Simulation summary

HISS run on Ca₂SnTe₃ [P3̄m1], (112̄0)-oriented surface, 8.9 Å slab finished: E_vac − E_CBM = 2.8 eV
LAK run on Y₄N₂S₂Se [C2/m], neutral nitrogen-site vacancy (V_N), 27-atom cell, μi = μi(pure element) (remark: doubtful: it includes the strain energy of another functional's geometry) finished: ΔEf = 3.9 eV
mBEEF run on W₃MoS₇Se [Pm], neutral native selenium interstitial (Seᵢ), 24-atom cell, μi = μi(pure element) (remark: doubtful: it includes the strain energy of another functional's geometry) finished: ΔEf = 3.4 eV
MN15-L run on MoPt₃ [Pmmm] finished: density of states N(E) averaged over approximately EF ± 0.4 eV = 0.748 states/eV per atom
HSE03 run on YScAl2 [P4/mmm] finished: density of states N(E) averaged over approximately EF ± 0.4 eV = 0.369 states/eV per atom
rev-vdW-DF2 run on TaNbMo₂ [Cmm2] finished: calculated energy band gap = 0.0 eV
BEEF-vdW run on Zr2TiGeO8 [C222], Hf substituting for Ti, 1 in 4 (remark: doubtful: it includes the strain energy of another functional's geometry) finished: substitution energy = -1.6 eV
DFT (r2SCAN) run on Ta₅Nb₂MoC₈ [C2/m], neutral carbon-site vacancy (V_C) (next to 2 Nb and 4 Ta), 32-site supercell finished: density of states N(E) averaged over approximately EF ± 0.4 eV = 0.334 states/eV per atom
DFT (r2SCAN) run on L21 TiCu₂Al, gallium dopant on a titanium site (Ga_Ti), 12.5% Ga doping finished: density of states N(E) averaged over approximately EF ± 0.4 eV = 0.387 states/eV per atom
r²SCAN+D3(BJ)-ATM run on Ta₅W₅Mo₂ [C2/m], neutral tantalum-site vacancy (V_Ta) (next to 2 Mo, 2 Ta and 4 W), 36-site supercell finished: density of states N(E) averaged over approximately EF ± 0.4 eV = 0.609 states/eV per atom
DFT (r2SCAN) run on CaMgRh₂Ge₂ [C2/m] finished: density of states N(E) averaged over approximately EF ± 0.4 eV = 0.446 states/eV per atom
hybrid DFT (HSE06) run on Ta₃B₄ [Immm], indium dopant on a tantalum site (In_Ta) (7-fold site), 16.7% In doping finished: density of states N(E) averaged over approximately EF ± 0.4 eV = 0.183 states/eV per atom
HISS run on Ca₃AuSn₃Ge₂ [P6̄2m] finished: calculated energy band gap = 0.0 eV
BEEF-vdW run on Ag₅Al₄ [I4/mmm] finished: density of states N(E) averaged over approximately EF ± 0.4 eV = 0.266 states/eV per atom
rVV10 run on 2H-WTe2 [P63/mmc], Pb substituting for W, 1 in 8 (remark: doubtful) finished: total spin moment per cell = 0.390 Bohr magnetons, maximum site-projected spin moment = 0.101 Bohr magnetons
DFT (r2SCAN) run on NaAgAl₂Se₄ [I4̄] finished: enthalpy of formation = -1.0 eV atom⁻¹